Formula & Symmetry & System & Method & Remark & Result \\
\hline
Pd2Al3 & P-3m1 & suspended (11-20)-oriented film, 1.05 nm in thickness,, 5-layer slab at 300 K, current in the [1-100] direction & PBEsol + non-self-consistent spin-orbit coupling on rescaled r²SCAN geometries & not checked against measurements & ballistic conductance per width 6.32 G₀/nm; ballistic conductance per cross-sectional area 0.466 ×10¹⁵ S/m²; ratio to the bulk's ballistic conductance per area 0.822; ratio to the bulk's conductivity (at the same constant relaxation time) 0.479 \\
nickel monosilicide & Pnma & suspended (010)-oriented film, 1.17 nm in thickness,, 7 atomic planes, ordered array of 3.5 Cl adatoms per nm² on the upper surface, at 300 K, current flow in the [100] direction & RPBE on rescaled r²SCAN geometries & not checked against measurements & ballistic conductance per width (Fermi level shifted by -0.2 eV) 7.07 G₀/nm; ballistic conductance per width (Fermi level shifted by -0.1 eV) 7.44 G₀/nm; ballistic conductance per width (Fermi level shifted by +0.1 eV) 8.72 G₀/nm; ballistic conductance per width (Fermi level shifted by +0.2 eV) 8.29 G₀/nm \\
gold & Fm-3m & suspended (111)-oriented film, 0.71 nm in thickness,, 3 atomic planes, ordered array of 6.8 O adatoms per nm² on the upper surface, at 300 K, current flow in the [1-21] direction & PBEsol on rescaled r²SCAN geometries & not checked against measurements; partly reconstructed from the ideal cut & ballistic conductance per width 5.02 G₀/nm; ballistic conductance per cross-sectional area 0.550 ×10¹⁵ S/m²; ratio to the bulk's ballistic conductance per area 0.622; ratio to the bulk's conductivity (at the same constant relaxation time) 0.463; ratio to the clean film's ballistic conductance (along the same crystal direction) 0.598 \\
Os2Al3 & I4/mmm & suspended (110)-oriented film, 0.22 nm in thickness,, 1 monolayer, 300 K, transport along [1-1-1] & RPBE on rescaled r²SCAN geometries & not checked against measurements & ballistic conductance per width 2.29 G₀/nm; ballistic conductance per cross-sectional area 0.799 ×10¹⁵ S/m²; ratio to the bulk's ballistic conductance per area 2.67; ratio to the bulk's conductivity (at the same constant relaxation time) 3.44; share of the ballistic conductance in the majority spin channel 54 % \\